According to PBEsol, a (210) slab of C15 NdIr2 has a γ_surf of 2.17 J/m2.
According to HSE06, SiS2 (P21/c) has a computed bandgap of 3.97 eV.
At the r²SCAN level, Ag2ZnScF7 (Imm2) shows a magnetization M of 0.00 Bohr magnetons per atom.
At the r²SCAN level, LaRuIn2 (Cmcm) shows a G of 24 GPa and a Young's modulus of 66 GPa.
According to r2SCAN+U, Li5Mn2Fe3O10 (P-1) has a heat of formation of -2.00 eV atom⁻¹.
At the GW (G0W0 from r2SCAN) level, BiInTe (Pnma) (start: r²SCAN) shows a computed bandgap of 1.04 eV.
According to r2SCAN+rVV10, a (210) slab of Ba4SnSb4 (P42/nmc) has a γ_surf of 0.49 J/m2.
According to r²SCAN, a H interstitial (H(i)) in bixbyite In2O3 has a V(host + one H atom) − V(host) of 8.7 Å³ and a total magnetic moment of the cell with one extra H atom relative to the pristine cell of 0.00 Bohr magnetons.
At the r²SCAN level, TiGe (Pnma) shows a mean atomic volume of 16.0 Å^3/atom.
According to a learned potential, on slabs that it relaxed and DFT didn't, CuGeO3 (P21/c) has a Wulff-averaged surface energy from slabs optimized by a machine learning interatomic potential without DFT relaxation of 0.92 J/m2, a percentage area of the dominant form in the equilibrium habit, from slabs optimised with a machine-learned interatomic potential and not DFT of 25 %, a Wulff shape flatness (MLIP-relaxed slabs, no DFT relaxation) of 1.5, an elongation of the equilibrium crystal shape from slabs relaxed with a machine-learned potential rather than DFT of 1.11 and an equilibrium morphology sphericity (slabs optimised by ML potential, not by DFT) of 0.88.
At the RPA, on RPBE's structures level, a (0001) slab of IrPt (R-3m) (sites: 1) shows an adsorption energy ΔE_ads of H at the random-phase approximation (RPA) level of -0.24 eV, an adsorption energy ΔE_ads of O at the random-phase approximation (RPA) level of 1.48 eV and a RPA adsorption energy difference ΔE_H* − ΔE_O* of -1.72 eV.
At the HSE06 level, Dy2MoO6 (C2/c) shows a heat of formation of -3.02 eV atom⁻¹.
According to r2SCAN+rVV10, CuAu-I ordered InGaAs2 (P-4m2) has a magnetization M of 0.00 Bohr magnetons per atom.
According to HSE06, pyrochlore Lu2Ti2O7 has a magnetization M of 0.00 Bohr magnetons per atom.
According to r²SCAN, the (20-1) surface of AgHg2InSe4 (Cm) has a γ_surf of 0.20 J/m2.
At the r²SCAN level, LaCu4Zn8 (I4/mmm) shows a computed bandgap of 0.00 eV.